Computed values

LAK + Boltzmann transport with a constant relaxation time gives cubic Laves phase SrPt2 (relaxed using the r2SCAN functional) (remark: the same calculation in r2SCAN missed its lab check on Hall coefficients for a constant mean free path; the mean Hall coefficient's sign depends on the scattering that is assumed) an ordinary Hall coefficient R_0 in the weak-field limit at 295 K (negative for electron-like carriers) of 1.67 ×10⁻¹⁰ m³/C.